Calculated properties

1. aqueous protolytic equilibrium [Pd(C3H4N2)(H2O)3]²⁺ ⇄ [Pd(C3H4N2)(OH)(H2O)2]⁺ + H⁺, ligand, in any protonation state: pyrazole: PBE0-D3(BJ)/SMD//B3LYP-D4 with 12 explicit outer waters (remark: the same calculation in ωB97M-V/SMD missed its lab check; the method's mean absolute error on like measurements is 2.2 log units) pKa at 25 °C 1.4
2. the aqueous equilibrium C6H8N3O2⁻ ⇌ C6H7N3O2²⁻ + H⁺, ligand, in any protonation state: L-histidinate: r²SCAN-D4/SMD//B3LYP-D4 with 12 explicit outer waters (remark: the method's mean absolute error on like measurements is 2.0 log units) pKa at 25 °C 12.9
3. the aqueous equilibrium C7H5O3⁻ ⇌ C7H4O3²⁻ + H⁺, ligand, in any protonation state: salicylate: ωB97M-V/SMD//B3LYP-D4 with 12 explicit outer waters plus a DLPNO-CCSD(T) correction found without them (remark: the method's mean absolute error on like measurements is 1.0 log units) pKa at 25 °C 12.1
4. solution-phase equilibrium [Ca(H2PO4)(H2O)7]⁺ ⇄ [Ca(HPO4)(H2O)7] + H⁺ (solvent: water), ligand, in any protonation state: phosphate: r²SCAN-D4/SMD//B3LYP-D4 with 12 explicit outer waters (remark: the same calculation in ωB97M-V/SMD missed its lab check; the method's mean absolute error on like measurements is 2.6 log units) pKa at 25 °C -0.5
5. the aqueous equilibrium [Co(C6H4O2)(H2O)4] ⇌ [Co(C6H4O2)(OH)(H2O)]⁻ + 2 H2O + H⁺, ligand, in any protonation state: catecholate: ωB97M-V/SMD//B3LYP-D4 with no outer waters and a literature proton hydration energy (remark: this method missed its lab check; the method's mean absolute error on like measurements is 4.1 log units) pKa at 25 °C 9.2, standard Gibbs energy of reaction at 25 °C 52.8 kJ/mol
6. reaction [Ge(C2H3O2)(OH)4]⁻ + H2O ⇌ [Ge(C2H3O2)(OH)5]²⁻ + H⁺ in aqueous solution, ligand, in any protonation state: acetate: PBE0-D3(BJ)/SMD//B3LYP-D4 with 12 explicit outer waters (remark: the same calculation in ωB97M-V/SMD missed its lab check; the method's mean absolute error on like measurements is 2.2 log units) pKa at 25 °C 10.4
7. acid–base equilibrium [Ga(C2H3N3)(H2O)5]³⁺ ⇌ H⁺ + [Ga(C2H3N3)(OH)(H2O)4]²⁺ in aqueous medium, ligand, in any protonation state: 1,2,4-triazole: ωB97M-V/SMD//B3LYP-D4 with no outer waters and a literature proton hydration energy (remark: this method missed its lab check; the method's mean absolute error on like measurements is 4.1 log units) pKa at 25 °C -4.1, standard Gibbs energy of reaction at 25 °C -23.5 kJ/mol
8. reaction [Si(C2O4)(OH)3]⁻ + H2O ⇌ [Si(C2O4)(OH)4]²⁻ + H⁺ in aqueous solution, ligand, in any protonation state: oxalate: PBE0-D3(BJ)/SMD//B3LYP-D4 with 12 explicit outer waters (remark: the same calculation in ωB97M-V/SMD missed its lab check; the method's mean absolute error on like measurements is 2.2 log units) pKa at 25 °C 8.8
9. solution-phase equilibrium [Co(H2PO4)(H2O)5]⁺ ⇄ [Co(HPO4)(H2O)5] + H⁺ (solvent: water), ligand, in any protonation state: phosphate: ωB97M-V/SMD//B3LYP-D4 with no outer waters and a literature proton hydration energy (remark: this method missed its lab check; the method's mean absolute error on like measurements is 4.1 log units; a structure keeps a stray imaginary mode) pKa at 25 °C 3.1, standard Gibbs energy of reaction at 25 °C 17.6 kJ/mol
10. aqueous equilibrium [VO3(OH)]²⁻ ⇌ [VO4]³⁻ + H⁺: ωB97M-V/SMD//B3LYP-D4 with 12 explicit outer waters (remark: this method missed its lab check; the method's mean absolute error on like measurements is 1.6 log units) pKa at 25 °C 14.2, standard Gibbs energy of reaction at 25 °C 80.9 kJ/mol
11. the aqueous equilibrium [FeCl2(H2O)4] ⇌ [FeCl2(OH)(H2O)]⁻ + 2 H2O + H⁺: LC-ωPBE-D3(BJ)/SMD//B3LYP-D4 with no outer waters and a literature proton hydration energy (remark: the same calculation in ωB97M-V/SMD missed its lab check; the method's mean absolute error on like measurements is 4.1 log units) pKa at 25 °C 6.8
12. acid ionization [Hf(OH)4(H2O)2](aq) ⇌ H⁺(aq) + [Hf(OH)5(H2O)]⁻(aq): r²SCAN-D4/SMD//B3LYP-D4 with 12 explicit outer waters (remark: the same calculation in ωB97M-V/SMD missed its lab check; the method's mean absolute error on like measurements is 2.6 log units) pKa at 25 °C 5.8
13. dissociation of aqueous NH4⁺ into H⁺ and NH3: DLPNO-CCSD(T)/CBS//B3LYP-D4 plus ωB97M-V/SMD solvation with no outer waters and a literature proton hydration energy (remark: the same calculation in ωB97M-V/SMD missed its lab check; the method's mean absolute error on like measurements is 3.2 log units) pKa at 25 °C 7.8
14. solution-phase equilibrium [Rh(OH)2(H2O)4]⁺ ⇄ [Rh(OH)3(H2O)3] + H⁺ (solvent: water): r²SCAN-D4/SMD//B3LYP-D4 with 12 explicit outer waters (remark: the same calculation in ωB97M-V/SMD missed its lab check; the method's mean absolute error on like measurements is 2.6 log units) pKa at 25 °C 3.3
15. aqueous speciation reaction [SiF(OH)3] + H2O = [SiF(OH)4]^- + H^+: PBE0-D3(BJ)/SMD//B3LYP-D4 with 12 explicit outer waters (remark: the same calculation in ωB97M-V/SMD missed its lab check; the method's mean absolute error on like measurements is 2.2 log units) pKa at 25 °C 9.6
16. solution-phase equilibrium [VOF2(H2O)3]⁺ ⇄ [VOF2(OH)(H2O)2] + H⁺ (solvent: water): r²SCAN-D4/SMD//B3LYP-D4 with 12 explicit outer waters (remark: the same calculation in ωB97M-V/SMD missed its lab check; the method's mean absolute error on like measurements is 2.6 log units; a species may have a lower form) pKa at 25 °C -0.6
17. aqueous protolytic equilibrium [Ru(C2H3O2)(H2O)5]²⁺ ⇄ [Ru(C2H3O2)(OH)(H2O)4]⁺ + H⁺, ligand, in any protonation state: acetate: ωB97M-V/SMD//B3LYP-D4 with no outer waters and a literature proton hydration energy (remark: this method missed its lab check; the method's mean absolute error on like measurements is 4.1 log units; a structure keeps a stray imaginary mode) pKa at 25 °C -3.9, standard Gibbs energy of reaction at 25 °C -22.5 kJ/mol
18. dissociation of aqueous C10H9N2⁺ into H⁺ and C10H8N2, ligand, in any protonation state: 2,2′-bipyridine: DLPNO-CCSD(T)/CBS//B3LYP-D4 plus ωB97M-V/SMD solvation with no outer waters and a literature proton hydration energy (remark: the same calculation in ωB97M-V/SMD missed its lab check; the method's mean absolute error on like measurements is 3.2 log units) pKa at 25 °C 5.7
19. the aqueous equilibrium [Au(OH)(H2O)] ⇌ [Au(OH)2]⁻ + H⁺: ωB97M-V/SMD//B3LYP-D4 with 12 explicit outer waters plus a DLPNO-CCSD(T) correction found without them (remark: the same calculation in ωB97M-V/SMD missed its lab check; the method's mean absolute error on like measurements is 1.9 log units) pKa at 25 °C 8.8
20. the aqueous equilibrium C3H3O4⁻ ⇌ C3H2O4²⁻ + H⁺, ligand, in any protonation state: malonate: r²SCAN-D4/SMD//B3LYP-D4 with no outer waters and a literature proton hydration energy (remark: the same calculation in ωB97M-V/SMD missed its lab check; the method's mean absolute error on like measurements is 3.4 log units) pKa at 25 °C 13.9
21. reaction [NbO(O2)(OH)2(H2O)2]⁻(aq) ⇌ [NbO(O2)(OH)3(H2O)]²⁻(aq) + H⁺(aq), ligand, in any protonation state: peroxide: DLPNO-CCSD(T)/CBS//B3LYP-D4 plus ωB97M-V/SMD solvation with no outer waters and a literature proton hydration energy (remark: the same calculation in ωB97M-V/SMD missed its lab check; the method's mean absolute error on like measurements is 4.4 log units) pKa at 25 °C 14.1
22. reaction [NiF3(H2O)3]⁻(aq) ⇌ [NiF3(OH)(H2O)2]²⁻(aq) + H⁺(aq): ωB97M-V/SMD//B3LYP-D4 with 12 explicit outer waters (remark: this method missed its lab check; the method's mean absolute error on like measurements is 1.6 log units; a species may have a lower form) pKa at 25 °C 12.4, standard Gibbs energy of reaction at 25 °C 71.0 kJ/mol
23. solution-phase equilibrium [Ru(NO3)(H2O)5]⁺ ⇄ [Ru(NO3)(OH)(H2O)4] + H⁺ (solvent: water), ligand, in any protonation state: nitrate: ωB97M-V/SMD//B3LYP-D4 with 12 explicit outer waters (remark: this method missed its lab check; the method's mean absolute error on like measurements is 1.6 log units) pKa at 25 °C 9.9, standard Gibbs energy of reaction at 25 °C 56.5 kJ/mol
24. the aqueous equilibrium C6H5NO2 ⇌ C6H4NO2⁻ + H⁺, ligand, in any protonation state: picolinate: r²SCAN-D4/SMD//B3LYP-D4 with 12 explicit outer waters (remark: the method's mean absolute error on like measurements is 2.0 log units) pKa at 25 °C 4.5